rev-vdW-DF2 gives H2O adsorbed on Ir(211) precovered with 1.6 (EtCp) per nm² (1.82 nm² cell) a shortest bond from adsorbate O to surface Ir of 2.31 Å and a longest O-H bond length within the adsorbate of 0.99 Å.